{"compound": "ordered CuTe₀.₂₅S₀.₇₅(210) surface", "space_group": "Pmn2₁", "method": "DFT-r2SCAN", "work function Φ [eV]": 5.75}
{"compound": "Hf₃SiC(010) surface", "space_group": "Cmcm", "method": "DFT-r2SCAN", "work function Φ [eV]": 4.82}